CCSD(T)//ωB97X-D3(BJ) gives the gas-phase dissociation ZnEt(NCO) → ZnEt + NCO (remark: not checked against measurements) a BDE at 0 K of 4.71 eV.

CCSD(T)//ωB97X-D3(BJ) gives the gas-phase dissociation VMe3 → VMe2 + CH3 (remark: not checked against measurements) a BDE at 0 K of 2.35 eV.